Simulation summary

AM05 gives gold substituting for gallium (Au<sub>Ga</sub>) in NaCl-type GaTe (site fraction 1/16) (remark: doubtful: it includes the strain energy of another functional's geometry) a substitution energy E<sub>sub</sub> of 0.18 eV.

HSE06 predicts that tin substituting for silicon (Sn<sub>Si</sub>) in B20 NiSi (site fraction 1/16) has a substitution energy E<sub>sub</sub> of 1.45 eV.

r2SCAN predicts that manganese substituting for cobalt (Mn<sub>Co</sub>) (next to 8 Al) in cobalt aluminum germanide Co<sub>4</sub>Al<sub>3</sub>Ge in Pmmm (site fraction 1/16) has a substitution energy E<sub>sub</sub> of 0.86 eV.

r2SCAN predicts that Pt substituting for Pd (site 3 of 7) in Fe3Pd13 in Amm2 (1 in 26) has a substitution energy E<sub>sub</sub> of -0.10 eV.